Computed values

crystal & symmetry & case & theory & V/N [Å3/atom] \\
\hline
Co4Cu3 & I4/mmm & -1% uniaxial strain along [100] & MACE-MPA-0 (machine-learned potential) & 11 \\